First-principles data

LaIrCoO6 in P312 by r²SCAN+rVV10 → net spin moment 0.33 μB/atom
Hf3Cr2FeAu3Si6 in #22 by r2SCAN → net spin moment 0.59 μB/atom
(001) MnSi2 surface in #139, thickness t = 11.0 Å by HISS → net spin moment 0.82 μB/atom
KCrTe2 in #166 by vdW-DF-cx → net spin moment 0.75 μB/atom
MnPd2Ga in I4/mmm, (100) surface, 7.9 Å film by vdW-DF2 → net spin moment 1.06 μB/atom
Y3Sc7, (100) film, film thickness ~8 Å, {110}-oriented with respect to the parent cubic axes, Ti in place of the outermost Sc by PBEsol → net spin moment 0.25 μB/atom
(110) MgMnBi2S4Br2 surface in #12, thickness t = 11.1 Å by PBEsol (remark: not the ground state) → net spin moment 0.50 μB/atom
FeBi2 in I4/mcm, (101) surface, 4.4 Å film by PBEsol → net spin moment 0.86 μB/atom
CrSb3S8 in #166 by HSE03 → net spin moment 0.22 μB/atom
TiV5Ag8 in Amm2 by r2SCAN (remark: doubtful) → net spin moment 0.58 μB/atom
MnFe2Al3, (101) film, ~8 Å thick ({310} of the parent cubic lattice) by AM05 → net spin moment 0.75 μB/atom
(100) RhPtNi2 surface in #119, thickness t = 5.5 Å by optB88-vdW → net spin moment 0.52 μB/atom
(001) CaCrO3 surface in #62, thickness t = 10.5 Å by PBEsol (remark: not the ground state) → net spin moment 0.40 μB/atom
MoSn4S10 in C2/m, sheet, 2 layers by rVV10 → net spin moment 0.06 μB/atom
(10-10) BaCrS3 surface in #194, thickness t = 17.1 Å by r2SCAN → net spin moment 0.40 μB/atom
Heusler MnRh2Al by MVS → net spin moment 1.11 μB/atom